Calculated properties

r2SCAN meta-GGA gives rhombohedral InGaTe<sub>2</sub>(11-20) (space group #166) (6.4-Å-thick slab) a specific surface energy of 0.31 J/m^2.

DFT (PBE) gives the (010) surface of HfO2 (space group Pca21) (10.1 Å film) a specific surface energy of 1.78 J/m^2.

EAM (force field) predicts that rhombohedral AuCu<sub>4</sub>(10-11) (space group #166) (9.2-Å-thick slab) has a specific surface energy of 1.42 J/m^2. Measurements on Cu0.8Au0.2 (alloy) find a mean surface energy of 1.16 J/m² (1123 K).

PBE+D4 predicts that trigonal CaAl<sub>2</sub>Si<sub>2</sub>(11-20) (space group #164) (6.2-Å-thick slab) (remark: doubtful: it includes the strain energy of another functional's geometry) has a specific surface energy of 1.13 J/m^2.

DFT (PBEsol) gives trigonal ScGaN<sub>2</sub>(11-20) (space group #156) (6.8-Å-thick slab) (remark: doubtful: it includes the strain energy of another functional's geometry) a specific surface energy of 1.52 J/m^2.

DFT (PBEsol) predicts that alpha-cristobalite SiO<sub>2</sub>(0 0 1) (8.9-Å-thick slab) (remark: doubtful: it includes the strain energy of another functional's geometry) has a specific surface energy of 2.05 J/m^2. In experiments on SiO2 (amorphous), the mean surface energy is 0.259 J/m² (296 K, heat of solution).

r2SCAN meta-GGA predicts that rhombohedral Zr<sub>4</sub>C<sub>3</sub>N(11-20) (space group #166) (6.6-Å-thick slab) (remark: doubtful: it includes the strain energy of another functional's geometry) has a specific surface energy of 3.22 J/m^2.

MACE-MPA-0 (machine-learned potential) predicts that rhombohedral InScO<sub>3</sub>(11-20) (space group #161) (10.8-Å-thick slab) has a specific surface energy of 1.32 J/m^2.

DFT (PBE) predicts that hexagonal SnSiC<sub>2</sub>(10-10) (space group #186) (14.5-Å-thick slab) has a specific surface energy of 1.57 J/m^2.

DFT (PBEsol) predicts that monoclinic PtNiCu<sub>2</sub>(0 1 0) (space group #8) (5.3-Å-thick slab) has a specific surface energy of 2.20 J/m^2.

DFT (PBE) gives monoclinic YSc<sub>5</sub>N<sub>6</sub>(1 0 0) (space group #12) (4.9-Å-thick slab) a specific surface energy of 3.05 J/m^2.

DFT (PBE) predicts that C40 CrSi<sub>2</sub>(0001) (10.6-Å-thick slab) (remark: doubtful) has a specific surface energy of 1.90 J/m^2.

DFT (PBEsol) predicts that rutile GeO<sub>2</sub>(1 0 0) (8.9-Å-thick slab) has a specific surface energy of 1.07 J/m^2.

DFT (PBE) predicts that the (010) surface of TiWAl4 (space group Amm2) (3.9 Å film) has a specific surface energy of 1.78 J/m^2.

DFT (PBE) predicts that trigonal B<sub>6</sub>N<sub>3</sub>As<sub>2</sub>P(10-10) (space group #157) (4.5-Å-thick slab) has a specific surface energy of -0.23 J/m^2.

DFT (PBEsol) predicts that rhombohedral GePbCSn(11-20) (space group #160) (4.1-Å-thick slab) has a specific surface energy of 0.58 J/m^2.